| Compound | Space group | Case | Method | Remark | Result |
|---|---|---|---|---|---|
| SrCaBi2O6 | No. 146 | - | PBEsol+D3 | doubtful: the cell and its end members may not have kept one structure | mixing enthalpy with respect to R-3 SrBiO3 and R-3 CaBiO3 3.084 meV atom⁻¹ |
| TlO4Br | No. 62 | (0 0 1) slab, 3.8 Å slab | HSE | - | ionization potential 8.50 eV |
| Co8BC3 | C2/m | - | GGA-PBEsol | doubtful: it relaxed to a cell whose proportions differ from the given one's by over 8% | total magnetic moment per atom 0.06 Bohr magnetons per atom |
| 3C-GaP | - | chlorine incorporated on the phosphorus sublattice (Cl_P), site fraction 1/16 | WC | doubtful: it includes the strain energy of another functional's geometry | substitution energy E_sub 1.89 eV |